First-principles data

amorphous HfO2 bearing 6.7 fluorine atoms per square nanometer, MoCl5 adsorbed, 1.19 nm² cell
functional: rev-vdW-DF2//r2SCAN+rVV10
remark: not checked against measurements; one patch of a glass that a learned potential made; the slab has a lower form
molecular adsorption energy (negative if bound): -1.35 eV